DFT results

We ran PBEsol ΔSCF on r2SCAN+rVV10 geometries on an In atom (in C5H8InO3; bonded to 3 O, and to 2 O of the surface) of the adsorbed product of the step O-In(acac)2* + H2O → O-In(OH)(acac)* + Hacac (earlier: In(acac)3 binds at O-H and loses acac as Hacac) on amorphous InGaZnO4 with 6.9 OH per nm² (coverage 0.86 per nm²) (remark: its lab check passed, but had no case like this; one small patch, and a learned potential made the glass; the surface is metastable, as it has a lower form; the product may have lower forms) and found that its core-level In 3d5/2 binding-energy shift (relative to the substrate's own line) is 0.69 eV.